Calculated properties

[DFT-r2SCAN] CsAgS3 (C2/c), (010) surface, 12.9 Å film: ionization energy = 4.96 eV
[r2SCAN+rVV10] cubic manganese dioxide (MnO2) (#227), (001) surface, film thickness 6.0 Å (remark: not the ground state): ionization energy = 6.22 eV
[DFT (LDA)] Cd2Hg2SSe3 (P3m1), (11-20) surface, 6.4 Å film: ionization energy = 6.00 eV
[DFT-r2SCAN] orthorhombic magnesium cadmium oxide (MgCdO2) (#59), (010) surface, film thickness 6.7 Å: ionization energy = 5.15 eV
[DFT-r2SCAN] tetragonal Cs2IrClBr5 (#107), (100) surface, film thickness 11.0 Å: ionization energy = 6.13 eV
[DFT-HSE06] monoclinic calcium rhodium fluoride (Ca2RhF8) (#12), (001) surface, film thickness 4.2 Å: ionization energy = 9.62 eV
[HISS] ScCuOS (P4/nmm), (100) surface, 14.4 Å film (remark: doubtful: the cells may differ in a second way, such as a distortion that only some of them made, so their differences needn't come from the stated change): ionization energy = 4.99 eV
[DFT-HSE06] Ra2TeH2, slab model of the (101) surface, roughly 8 angstroms thick, using the ordered phase's crystallographic axes, outermost hydrogen atoms replaced by chlorine: ionization energy = 3.88 eV
[DFT-HSE06] double perovskite CaHe2ZrF6, (110) surface, film thickness 9.0 Å: ionization energy = 9.89 eV
[DFT-HSE06] CdHg4Se2Te3 (R3m), (11-20) surface, 6.8 Å film: ionization energy = 5.58 eV
[LAK] strontium sulfide (SrS), slab model of the (001) surface, roughly 15 angstroms thick: ionization energy = 4.87 eV
[HISS] monoclinic Pb2CdSeTe2 (#12), (100) surface, film thickness 13.0 Å: ionization energy = 5.15 eV
[DFT-PBEsol] tetragonal RbNa2SbO4 (#121), (100) surface, film thickness 5.9 Å: ionization energy = 6.00 eV
[DFT (LDA)] orthorhombic calcium zinc oxide (CaZnO2) (#62), (001) surface, film thickness 16.0 Å: ionization energy = 6.35 eV
[DFT-PBEsol] monoclinic thallium hexafluoroantimonate (TlSbF6) (#12), (100) surface, film thickness 7.6 Å: ionization energy = 8.85 eV
[HISS+SOC] zirconium disulfide (ZrS2), slab model of the (001) surface, ca. 13 Å thick, outermost sulfur exchanged for tellurium (remark: doubtful: the k-points may have missed a band edge, or a crossing of bands): ionization energy = 5.16 eV